Calculated properties

hydroxylated wurtzite ZnO(0001) (5.6 bridging OH/nm²), surface Zn atom (bonded to 3 O, and to N of the adsorbate; 1.2 Å below the adsorbate-free surface's top heavy atom) beside intact adsorbed NH3, surface concentration Γ = 0.92 nm⁻² by r²SCAN ΔSCF on r²SCAN+rVV10 geometries (remark: the slab has an unscreened polarization field; a bond of the surface opens) => final-state relaxation term in BE(Zn 2p3/2) − BE(substrate Zn 2p3/2) 0.15 eV